Simulation summary

With rev-vdW-DF2, we obtain for the reaction SiClN(C(CH3)(NCH3))(CH3)* → Me-amd* + SiCl* on Co/Si-terminated CoSi(100) (Me-amd: N,N'-dimethylacetamidinate) (remark: this method missed its lab check) an activation energy from the adsorbed reactant of 0.02 eV.
Calculations on an O atom (bonded to 3 In; 3.93 Å from the defect) at interstitial H (charge -1; as H on metal; nearest metals In at 1.9 Å, In at 2.0 Å, In at 2.9 Å, In at 3.0 Å and In at 3.2 Å) in amorphous form of In2O3 with r2SCAN (remark: such values missed their lab check; a learned potential made the glass; usually not the lowest form at this charge) yield an oxygen-17 quadrupolar coupling C_Q of 5.22 MHz and an EFG tensor asymmetry of 0.38.
Calculations on the ligand transfer F* + AlCl(CH3)2 → Cl* + AlF(CH3)2, which hands Cl to a top Hf atom (originally bonded to 6 F) on HfF4(100) (1.52 nm² cell) with rev-vdW-DF2//r2SCAN+rVV10 (remark: not checked against measurements) yield a pre-reaction adsorption energy, negative for a bound state of -1.45 eV, a reaction energy ΔE = E(separated products) − E(separated reactants) of 0.01 eV, a reaction energy from the separated reactants to the adsorbed products, before desorption of -1.43 eV and an energy change on desorption of the gaseous product of 1.44 eV.
Calculations on the reaction Si-O + H2O → Si-OH + H-O of one molecule with one Si-O bond in amorphous MgSiO3 (at one 1.55 Å bond picked for a low transition state, with the attacked Si bonded to 4 O, and the leaving O to 1 Si and 1 Mg at an angle of 151° to the bond) with rev-vdW-DF2 on r2SCAN+rVV10 geometries (remark: barely checked against measurements; a learned potential made the glass; other bonds change too; probably about 0.2 eV too low, to judge by coupled cluster on molecules; the search is unsure in glasses with a metal; the attacked bond doesn't fully break) yield an energy of the transition state with respect to the separated reactants (free molecule and glass) of 0.10 eV.
With transition-state theory on ωB97M-V//r2SCAN+rVV10, we obtain for the reaction Cl* + PH2(tBu) → PH(tBu)* + HCl (PH2(tBu) = (tert-butyl)phosphine) on Cl-passivated Si(100)-2×1 with each dimer atom bonded to one Cl (supercell area 1.18 nm², p_gas = 10 Pa) (remark: r2SCAN+rVV10 missed its lab check on sticking probabilities; a higher saddle may lie on the way; the saddle may be that of another motion) a log₁₀ of the net reaction rate per surface site (s⁻¹) at 150 °C, side reactions ignored of -12.8, a log₁₀ of the net reaction rate per surface site (s⁻¹) at 250 °C, side reactions ignored of -10.6, a log₁₀ of the net reaction rate per surface site (s⁻¹) at 350 °C, side reactions ignored of -9.1 and a log₁₀ of the net reaction rate per surface site (s⁻¹) at 450 °C, side reactions ignored of -8.0.
Calculations on an O vacancy near the SiO2/Si3N4 interface (0.2 Å deep in a-Si3N4, measured from interface 1) with HSE06 (remark: one site in one model; one charge is only metastable; the glass itself may hold the carrier; the defect moves or rebonds away from this site; this method missed its lab check) yield a Fermi level above the amorphous Si3N4 VBM at which charge states +2 and 0 have equal formation energy of -0.19 eV and a Fermi level above the amorphous Si3N4 VBM at which charge states +1 and 0 have equal formation energy of -0.81 eV.
With HSE06 (partly with r2SCAN force constants) + T-matrix and Boltzmann transport, we obtain for H_N in wurtzite AlN [P63mc, hexagonal] (defect charge -1, 1 unpaired spin, H shifted off its lattice site, akin to an interstitial-vacancy complex, no phonon scattering by electrons or holes, 1E20 defects/cc) (remark: the same calculation in r2SCAN missed its lab check on dopants that give free carriers; the defect's scattering is probably a little low; leaves out scattering by the defect's spin or reorientation; the change in the bonds probably reaches beyond the atoms calculated; from a small supercell, whose images affect the defect strongly; rough, as a distortion around the defect is nearly unstable) an avg. phonon-defect scattering rate (ΔIFC only, f = 2 THz) of 14 ns⁻¹, an avg. phonon-defect scattering rate (ΔIFC only, f = 3 THz) of 330 ns⁻¹, an avg. phonon-defect scattering rate (ΔIFC only, f = 4 THz) of 210 ns⁻¹, an avg. phonon-defect scattering rate (ΔIFC only, f = 6 THz) of 160 ns⁻¹, an avg. phonon-defect scattering rate (ΔIFC only, f = 8 THz) of 110 ns⁻¹ and an avg. phonon-defect scattering rate (ΔIFC only, f = 12 THz) of 150 ns⁻¹.
Calculations on the reaction O-H* + Mo(cht)(CO)3 → O-Mo(CO)3(cht·H)* (Mo(cht)(CO)3 = tricarbonyl(cycloheptatriene)molybdenum) on OH-terminated amorphous Al2O3 (7.2 OH nm⁻²) (1.11 nm² supercell) with r2SCAN+rVV10 (remark: not checked against measurements; includes a surface proton's move; one patch of a glass that a learned potential made; the slab has a lower form) yield an adsorbed-product state energy with respect to the isolated reactants (with annealing of the surface) of -0.49 eV.
Calculations on antipolar orthorhombic (Pbca) Hf0.5Zr0.5O2 with La on 6.25% of the cation sites and compensating vacancies on 1.56% of the O sites (clamped to the polar phase's (111) plane at -1% biaxial strain, in its own lowest orientation, one quasi-random Hf15Zr15La2O63 cell) with r2SCAN+rVV10 (remark: not checked against measurements) yield a film energy relative to the polar orthorhombic phase (Pca2_1) film of -9.0 meV per formula unit.
Calculations on Al(CH3)3I(a) → Al(CH3)3(a) + I(a) on the Cu(111) facet with harmonic transition-state theory on rev-vdW-DF2 (remark: this method missed its lab check on barriers; an adsorbate has partly split; only an estimate, as no saddle converged) yield a log10 of the rate constant of the forward reaction in s⁻¹ at 200 °C of 11.7, a log10 of the rate constant of the forward reaction in s⁻¹ at 300 °C of 11.9 and a log10 of the rate constant of the forward reaction in s⁻¹ at 400 °C of 12.0.
With RPBE//r2SCAN+rVV10, we obtain for the reaction Hf(NEtMe)4 → C12H31HfN4* + H* (by C-H scission; Hf(NEtMe)4 = tetrakis(ethylmethylamido)hafnium) on Pt (111), bare (1.07 nm² supercell) (remark: not checked against measurements; its electronic state is in doubt) an adsorbed-product state energy with respect to the isolated reactants (with annealing of the surface) of 0.65 eV.
With r2SCAN + spin-orbit coupling, we obtain for Nb4CoP [P4/mcc] (r2SCAN structure) a ⟨vF⟩ of 2.26 ×10⁵ m/s.
With r2SCAN, we obtain for an O atom (neighbours Ga at 1.87 Å (which has 4 O), Zn at 1.94 Å (4 O), In at 2.07 Å (3 O); 3.43 Å from the defect) at an O vacancy (charge +1; the missing O was bonded to 1 In, 1 Ga and 2 Zn; nearest metals In at 1.6 Å, Zn at 2.3 Å, Zn at 2.5 Å, Ga at 2.7 Å and Zn at 3.5 Å) in amorphous In-Ga-Zn oxide (In:Ga:Zn = 1:1:2) (remark: not checked against measurements; a learned potential made the glass; this form is never the stable one in HSE06) a ¹⁷O isotropic hyperfine coupling constant of -25.7 MHz, a smallest-magnitude principal component of the oxygen-17 hyperfine interaction of -13.3 MHz, a ¹⁷O hyperfine principal value (intermediate in magnitude) of -13.5 MHz and a ¹⁷O hyperfine coupling Azz (largest-magnitude principal value) of -50.2 MHz.
With r2SCAN, we obtain for Be on Si's site in α-quartz SiO2 [P3221] (charge -2, C2 symmetry, atom: the defect's Be, with 4 O as neighbours) a maximum eigenvalue of the atom's 3×3 on-site Hessian block (all other atoms frozen) of 16.0 eV/Å², a second-largest eigenvalue of the single-atom Hessian (all other atoms frozen) of 14.2 eV/Å² and a lowest eigenvalue of the single-atom Hessian (all other atoms frozen) of 13.9 eV/Å².
With r2SCAN, we obtain for t-Hf0.5Zr0.5O2:Mg (P42/nmc) with 3.12% Mg on the cation sublattice and 1.56% charge-compensating V_O on the O sublattice (coherent with the (001) plane of the polar phase at -3% biaxial strain, in its own most stable orientation, one SQS supercell (Zr16Hf15MgO63)) (remark: not checked against measurements) a pseudocubic short-axis length of 4.898 Å, an intermediate pseudocubic lattice parameter of 5.100 Å and a pseudocubic long-axis length of 5.244 Å.
Calculations on an In atom (neighbours O at 2.07, 2.11, 2.11, 2.14 and 2.21 Å; nearest metal Ga at 3.08 Å) in amorphous InGaZnO4 cooled from the melt at 270 K/ps (defect-free quenched configuration #7) with LAK ΔSCF on r2SCAN geometries (remark: not checked against measurements; a learned potential made the glass) yield an EB(In 3d) − ⟨EB(In 3d, defect-free film)⟩ of 0.11 eV.
With r2SCAN+rVV10 on rescaled r2SCAN geometries, we obtain for neutral V_N in cubic WN [Pm-3m, cubic] (referenced to elemental N) (remark: not checked against measurements) a formation energy E_f of 3.27 eV.
Calculations on dissociative electron ionisation of an isolated ZnF(NH2) molecule into ZnF⁺, neutral NH2 and 2 outgoing electrons with CCSD(T)//ωB97X-D3(BJ) (remark: not checked against measurements) yield a thermochemical threshold at 0 K of 12.96 eV.
With PBEsol + harmonic transition-state theory on rescaled r2SCAN geometries and vibrations, we obtain for O migration by the interstitial mechanism in CoAl [Pm-3m] (under 1 bar of O2, as if the solution stayed dilute and no compound formed) (remark: not checked against measurements; run without spin, though r2SCAN would give the crystal moments; the barrier differs much at the rougher settings that chose the path) a log₁₀[Φ/(atoms m⁻¹ s⁻¹)] at 100 °C of 13.5, a log₁₀[Φ/(atoms m⁻¹ s⁻¹)] at 400 °C of 15.4 and a log₁₀[Φ/(atoms m⁻¹ s⁻¹)] at 800 °C of 16.3.
Calculations on a C atom (bonded to 3 H and C, and to Ru of the surface) of intact adsorbed acetylacetone (enol) on bare Ru(0001) (coverage 0.99 per nm²) with RPBE ΔSCF on r2SCAN+rVV10 geometries (remark: its lab check passed, but had no case like this) yield a C 1s core-level binding energy (CLBE, Fermi-level reference, aligned to one measured peak) of 284.98 eV.
Calculations on the V_Si–H_i center in 4H-SiC (4H polytype, charge -2, spin 1/2, on the quasi-cubic site of Si, about C1 symmetry, nucleus: C with 4 Si at 1.87 to 1.90 Å, 2.91 Å from the atom with the most spin) with r2SCAN on HSE06 geometries (remark: in a test radical the isotropic part was over 25% off the all-electron value) yield a ¹³C isotropic hyperfine parameter a_iso of 18.5 MHz and a dipolar part of the ¹³C hyperfine interaction, (A∥ − A_iso)/2 of 4.57 MHz.
With HSE06 (partly with r2SCAN force constants) + T-matrix and Boltzmann transport, we obtain for interstitial Fe in β-Si3N4 [P63/m] (charge +1, 3 unpaired electrons, no free-carrier scattering, 1e20 defects/cm³, averaged over directions) (remark: the same calculation in r2SCAN missed its lab check on dopants that give free carriers; the defect's scattering is probably a little low; leaves out scattering by the defect's spin or reorientation; this method makes the pure crystal's conductivity far too high) a κL at 200 K of 223 W/m·K, a κL at 400 K of 104 W/m·K and a κL at 600 K of 66.2 W/m·K.
With rev-vdW-DF2, we obtain for HfCp(NMe2)3 adsorbed on bare NiAl(110) (coverage 1.08 per nm², intact) (remark: the same calculation in r2SCAN+rVV10 missed its lab check) an adsorption energy (negative if bound) of -1.08 eV.
With RPBE on rescaled r2SCAN geometries, we obtain for boron trapped by the osmium vacancy in cubic OsAl [Pm-3m, cubic] (7 Os and 1 Al around B, one Al hop giving V_Al + Al_Os, vacancy E_f included, B uptake from B2H6 with H2 evolution, removed Os relative to its elemental phase) (remark: not checked against measurements) a solution energy without ZPE correction of 1.89 eV and a solution energy including r2SCAN zero-point energy of 1.52 eV.
Calculations on gaseous Ge(vinyl)4 (name: tetravinylgermane) with B2GP-PLYP-D3(BJ)//ωB97X-D3(BJ) (remark: not checked against measurements) yield a VIE of 9.47 eV and an adiabatic ionisation potential (AIP) for forming the rearranged cation of 8.01 eV.
Calculations on Si(nPr)Cl3 adsorbed on amorphous HfO2 with 6.7 OH per nm² (non-dissociative adsorption, θ = 0.84 nm⁻²) with RPBE-D3//r2SCAN+rVV10 (remark: not checked against measurements; one small patch, and a learned potential made the glass; at best metastable, as a reacted form is lower in r2SCAN+rVV10) yield an adsorption energy (negative if bound) of -0.96 eV.
With ωB97M-V//ωB97X-D3(BJ), we obtain for the gas-phase dissociation GaMe(OSiH3)⁻ → Ga(OSiH3) + CH3⁻ (remark: not checked against measurements) a ΔE of dissociation at 0 K of 2.43 eV.
With scalar-relativistic CCSD(T), we obtain for the isolated neutral B–Na diatomic system (lowest-lying state found, measured from the free-atom dissociation limit) (remark: not checked against measurements) an interatomic potential energy U(r) at r = 1.2 Å of 9.029 eV, an interatomic potential energy U(r) at r = 1.3 Å of 6.612 eV, an interatomic potential energy U(r) at r = 1.4 Å of 4.746 eV, an interatomic potential energy U(r) at r = 1.5 Å of 3.292 eV, an interatomic potential energy U(r) at r = 1.6 Å of 2.175 eV and an interatomic potential energy U(r) at r = 1.8 Å of 0.741 eV.
With RPBE//rev-vdW-DF2, we obtain for the reaction SiN(CH3)2(a) → N(CH3)2(a) + Si(a) on TaSi2(10-12) (Si termination) (remark: not checked against measurements) an energy change of the surface reaction, each species adsorbed on its own of 0.04 eV.
With PBEsol, we obtain for polar orthorhombic Hf0.5Zr0.5O2 with Ge substituting for 6.25% of the cations (ε_biax = -1%, (001) film, one Hf15Zr15Ge2O64 SQS, monodomain, axes: 1 long, 3 along P (P = 0 in fluorite)) (remark: not checked against measurements) an elastic stiffness constant C11 of 361 GPa, an elastic stiffness constant C22 of 382 GPa, an elastic stiffness constant C33 of 391 GPa, an elastic stiffness constant C23 of 138 GPa, an elastic stiffness constant C13 of 112 GPa and an elastic stiffness constant C12 of 151 GPa.
Calculations on gaseous MoHCl2⁻ (anion of: dichlorohydridomolybdenum) with ωB97M-V//ωB97X-D3(BJ) yield a multiplicity of the electronic ground state of 5.
Calculations on the reaction Al(iPr-amd)(C2H5)2* → Al(iPr-amd)(C2H5)* + C2H5* on Al-terminated θ-CuAl2(001) (iPr-amd: N,N'-diisopropylacetamidinate) with RPBE//rev-vdW-DF2 (remark: this method puts whole depositions too far uphill) yield an energy change of the surface reaction, each species adsorbed on its own of -0.89 eV.